Calculated properties

| Formula | Symmetry | Functional | Result |
|---|---|---|---|
| Y2IrAl3 | P63/mmc | DFT (r2SCAN) | cohesive energy with SOC 5.05 eV atom⁻¹ |
| Bi₂InLa | P4/mmm | r2SCAN+rVV10 | volume 30.9 Å³/atom |